DFT results

formula; space group; case; theory; remark; result
RbMoO3(IO3); Pna21; interstitial Rb, in equilibrium with the phases into which the crystal would decompose; r²SCAN with HSE06 band edges; further charges may be stable; E_f(q = +1, E_F = E_VBM) -0.21 eV
SrCaF4; R-3m; interstitial Sr, in the growth that favours it most; r²SCAN with HSE06 band edges; further charges may be stable; "E_f(q = +2, E_F = E_VBM) -11.24 eV; E_f(q = +1, E_F = E_VBM) -3.19 eV; E_f(q = 0, E_F = E_VBM) 5.04 eV"
HfSnSi₂O₇; C2, #5; Si_Hf defect, in the growth limit that most favours this defect; r²SCAN with HSE06 band edges; -; "E_f(q = +1, E_F = E_VBM) 0.98 eV; E_f(q = 0, E_F = E_VBM) 2.53 eV"
SrCa₃Te₄ (strontium calcium telluride); Cmmm, #65; Srᵢ defect, in the growth limit that most favours this defect; r²SCAN+rVV10 with HSE06 band edges; further charges may be stable; "E_f(q = +2, E_F = E_VBM) -0.69 eV; E_f(q = +1, E_F = E_VBM) 1.46 eV; E_f(q = 0, E_F = E_VBM) 3.73 eV"
La₃BO₃N₂; Pnma, #62; S_N defect, Wyckoff 4c, x = 0.23, y = 0.25, z = 0.53, in the chemical potential limit that most favors the defect; r²SCAN with HSE06 band edges; further charges may be stable; E_f(q = +1, E_F = E_VBM) 0.55 eV
CaSn(BO3)2; R-3; Sb on Sn's site, in the growth that favours it most; r²SCAN with HSE06 band edges; -; E_f(q = 0, E_F = E_VBM) 1.32 eV
Ba₃Ir(CN)₃; P6₃/m, #176; Hᵢ defect, in the growth limit that most favours this defect; r²SCAN with HSE06 band edges; -; E_f(q = +1, E_F = E_VBM) 0.05 eV
cubic SrTiO₃; Pm3̄m, #221; Cl_O defect, in the growth limit that most favours this defect; r²SCAN with HSE06 band edges; "further charges may be stable; The perfect crystal gains by a distortion that a defect or a carrier set off in another calculation, so it is probably unstable at 0 K, and these numbers are for the undistorted form"; E_f(q = +1, E_F = E_VBM) -0.81 eV